Computed values

crystal & symmetry & case & theory & remark & result \\
\hline
ordered Cd$_{0.75}$Zn$_{0.25}$S & I-42m & - & HSE06 hybrid DFT & - & theoretical smallest direct gap 2.304 eV \\
Al$_2$Au$_4$TiSc & P4/mmm & - & HSE06 hybrid DFT & - & volume 17.0 Å³/atom \\
AlGa$_2$In$_2$N$_5$ & R3m & - & CAM-B3LYP+SOC & - & volume 12.7 Å³/atom \\
RuTiZr & I4mm & - & r2SCAN meta-GGA & - & volume 17.1 Å³/atom \\
AuK$_5$I$_4$ & I4/mmm & - & DFT (PBEsol) & without LO-TO splitting & highest zone-center phonon frequency 128 cm-1 \\
Al$_2$In$_2$P$_3$Sb & R3m & ε$_{biax}$ = +2% in the (11-20) plane & HISS & - & lowest optical phonon at the zone centre (negative if imaginary) 50.37 cm⁻¹ \\
PtAuWV & Pmmm & - & PET-OMat-S (machine-learned potential) & without LO-TO splitting & highest zone-center phonon frequency 191 cm-1 \\
Pb$_3$V$_2$NbMg$_6$ & C2/m & - & DFT (PBEsol) & - & volume 20.0 Å³/atom \\